Computed values

crystal & symmetry & system & method & remark & result \\
\hline
monoclinic Ag2In2SeS3 & #5 & - & Boltzmann equation in r²SCAN+rVV10 & - & fraction of the phonon thermal conductivity carried by interband tunneling at 300 K (r2SCAN BTE) 22.00 %; max-to-min anisotropy ratio of the phonon thermal conductivity at 300 K from r²SCAN BTE calculations 1.40; lattice thermal conductivity along the least conductive direction at 300 K (BTE, r2SCAN) 0.45 W/m-K; mean ratio of phonon line width to phonon frequency at 300 K (DFT-BTE, r2SCAN) 4.80 %; r2SCAN BTE lattice thermal conductivity at 300 K, averaged over x, y and z 0.53 W/m-K \\
BiAlTeO6 & P-31c & - & r2SCAN & - & bulk elastic modulus 155 GPa \\
hexagonal tantalum iron germanide (Ta2Fe3Ge) & #194 & (10-10) surface plane & r2SCAN & - & surface energy per unit area 2.52 J/m2 \\
HfBeSi & P63/mmc & - & r2SCAN & - & formation enthalpy -0.69 eV atom⁻¹ \\
rhombohedral gadolinium thorium arsenide (GdThAs2) & #166 & - & r2SCAN & - & D_calc 8.50 g cm⁻³; formation energy with respect to competing phases 2 meV/atom; cohesive energy (E_coh) 5.61 eV atom⁻¹; electronic density of states at the Fermi level N(EF) 0.39 per eV per atom \\
Lu2(CN2)3 & R32 & - & r²SCAN+rVV10 & - & net spin moment 0.00 μB/atom \\
cubic magnesium mercury telluride (Mg3HgTe4) & #215 & temperature: 300, mass of: Hg, mass: 24.3 & Boltzmann equation in r²SCAN+rVV10, with Hg's mass set to 24.3 & - & coherence fraction κC/(κP + κC) at 300 K from r2SCAN BTE calculations with one element's mass modified 2.65 %; 4-phonon to total scattering rate ratio τ_4ph⁻¹/τ_tot⁻¹ for heat-carrying modes with one element's mass rescaled (phonon BTE, r2SCAN, 300 K) 27.1 %; κ-weighted median phonon MFP at 300 K with mass substitution on one element (Boltzmann transport, r2SCAN meta-GGA) 104.5 nm; lattice thermal conductivity along the a axis at 300 K from the Boltzmann transport equation in r2SCAN with the atomic mass of one element changed 5.55 W/m-K; b-axis lattice thermal conductivity at 300 K (BTE, r2SCAN) with the atomic mass of one element changed 5.55 W/m-K; phonon thermal conductivity in the c direction at 300 K from the BTE with r2SCAN force constants and one element assigned a different mass 5.55 W/m-K \\
hexagonal lanthanum nickel germanide (La2Ni3Ge) & #187 & - & r2SCAN & the magnetic order is undecided & highest magnetic moment on any atom 0.35 μB; Js 0.05 T; abs((N_↑ − N_↓)/(N_↑ + N_↓)) at EF 6 %; min(E_non-FM) − EFM 0.0 meV per magnetic atom \\